Formula; Symmetry; Theory; Result
ordered Rb1.5K0.5USe3; C2/m, monoclinic; r²SCAN+rVV10 shifted to the HSE06 gap; "calculated absorption threshold measured from the band-gap energy 0.10 eV; absorption threshold for vertical transitions at α = 10 μm⁻¹ 3.35 eV; direct-transition absorption coefficient α(589 nm) 0.00 per μm; ideal solar cell efficiency η (thickness L = 0.5 μm, direct absorption) 8.4 %"
FrRbTiSe3; C2/m; r²SCAN+rVV10; "energy above hull (E_hull) 14 meV per atom; theoretical density 4.48 g/cc; formation energy per atom including spin-orbit coupling -1.454 eV per atom"
Ir1 S6 Te2; C2/m, monoclinic; r²SCAN+rVV10; "abs. cross section per particle volume (small sphere in water, 400–700 nm) 5.0 μm²/μm³; abs. cross section per particle volume (small sphere in water, 700–1350 nm) 3.2 μm²/μm³"
ReO3-type MoO3; Pm-3m, cubic; r²SCAN; "electron density-of-states effective mass 1.9 m₀; conduction-band effective DOS at room temperature 6.8e+19 cm⁻³; energy separation to the next conduction band 0.00 eV; effective mass of a hole (m*_h) 1.9 m₀; density of states effective mass of holes 10 m₀; N_V (300 K) 8.3e+20 cm⁻³"
Br1 Cs2 I5 Zr1; I4mm, tetragonal; r²SCAN+rVV10 shifted to the HSE06 gap; "calculated absorption threshold measured from the band-gap energy 0.13 eV; absorption threshold for vertical transitions at α = 10 μm⁻¹ 3.01 eV; direct-transition absorption coefficient α(589 nm) 0.00 per μm; ideal solar cell efficiency η (thickness L = 0.5 μm, direct absorption) 8.4 %"
Re1 V4; R-3m, rhombohedral; r²SCAN; "principal component of the electric field gradient at the rhenium site -3.29 ×10²¹ V/m²; asymmetry parameter of the electric field gradient at Re 0.00; magnitude of the Re quadrupole coupling constant 154 MHz; highest nuclear quadrupole resonance frequency of rhenium 46.3 MHz"
As1 Ca1 P1; Cc, monoclinic; r²SCAN; "effective mass of electrons along the crystallographic b axis 0.33 m₀; electron mass 2° off the c-axis 0.52 m₀; electron effective mass at 2° from the normal to the bc plane 0.88 m₀"
Y2Mg2Pd3; C2/m; r²SCAN; "imaginary part of the interband dielectric function at 3 eV 8.2; imaginary part of the interband dielectric function at 5 eV 6.0"
D019 Co3Pt; P63/mmc, hexagonal; r²SCAN; "imaginary part of the interband dielectric function at 0.5 eV 57; imaginary part of the interband dielectric function at 0.75 eV 39; imaginary part of the interband dielectric function at 1 eV 30; imaginary part of the interband dielectric function at 1.25 eV 32; imaginary part of the interband dielectric function at 1.5 eV 44; imaginary part of the interband dielectric function at 2 eV 39"
Fe1 Hf2 Mn1; Fm-3m, cubic; r²SCAN; "average QTAIM atomic volume of Hf 15.8 Å3; average QTAIM atomic volume of Mn 18.2 Å3; average QTAIM atomic volume of Fe 18.7 Å3"
Au2 Bi1 Ga1; Pmmn, orthorhombic; r²SCAN; "color coordinate L* 90; colour parameter a* 0.00; yellowness (b*) 4; C* value in CIELAB color space 4"
Rb2K3InI6; C2/m; HSE; "calculated min. direct gap 3.76 eV; calculated E_g (with SOC) 3.66 eV; calculated minimum direct band gap with spin-orbit coupling 3.66 eV"
KFe(HSO4)(SO4)·2H2O; P1; r²SCAN+U; "electron density-of-states effective mass 17 m₀; conduction-band effective DOS at room temperature 1.8e+21 cm⁻³; ΔE to next CB (same spin) 0.13 eV; ΔE from CBM to opposite-spin CBM 0.51 eV; effective mass of a hole (m*_h) 30 m₀; density of states effective mass of holes 12 m₀"
Ga3 In1 Pt1; P21/m, monoclinic; r²SCAN; DOS at the Fermi level 0.27 per eV per atom
Co3 Zn1 Zr3; Cmcm, orthorhombic; r²SCAN; "Zr 4d contribution to N(E_F) in states per eV per Zr atom 0.66; Co 3d contribution to N(E_F) in states per eV per Co atom 0.52; Zn 3d contribution to N(E_F) in states per eV per Zn atom 0.015"
Au3 In1 Sb2; I4/mmm, tetragonal; r²SCAN; "Au 5d contribution to N(E_F) in states per eV per Au atom 0.097; In 5s contribution to N(E_F) in states per eV per In atom 0.17; In 5p contribution to N(E_F) in states per eV per In atom 0.37; Sb 5s contribution to N(E_F) in states per eV per Sb atom 0.036; Sb 5p contribution to N(E_F) in states per eV per Sb atom 0.56"